With DFT-LDA, we obtain for Ta2O5 (C2/m) (-0.5% biaxial strain in the (001) plane) a strain-induced change in total energy of 1.046 meV per atom and a mean in-plane stress σ∥ (positive = tensile) of -2.181 GPa.

Calculations on tantalum phosphide (TaP) (P6̄m2, No. 187) (cell parameters taken from MoP) with PET-OMat-S (machine-learned potential) yield a G_VRH of 150.5 GPa, a Hill-averaged Young's modulus of 385.9 GPa, an elastic modulus C11 of 381.8 GPa, an elastic modulus C12 of 206.6 GPa, an elastic modulus C13 of 237.0 GPa and an elastic modulus C33 of 603.9 GPa.